Compound; Space group; Case; Functional; Remark; ΔE_sub [eV]
Ti-Ta-Al compound Ti2TaAl9; P-1; Cd incorporated on the Al sublattice (Cd_Al) (site 3 of 4), substitution level 1/18; DFT-HSE06; -; 1.51
cesium rubidium gold phosphide (CsRbAuP); P2_1/m; Ba incorporated on the Rb sublattice (Ba_Rb), substitution level 1/8; rMS-RPBEl; doubtful: it includes the strain energy of another functional's geometry; 0.13
niobium manganese silicide (Nb2MnSi2); P4/mbm; Al incorporated on the Si sublattice (Al_Si), substitution level 1/12; DFT-HSE06; "not the ground state; doubtful: it includes the strain energy of another functional's geometry"; 0.69
cesium beryllium bromide (CsBeBr3); C2/m; Te incorporated on the Br sublattice (Te_Br) (5-fold site), substitution level 1/24; MS2; doubtful: it includes the strain energy of another functional's geometry; 2.84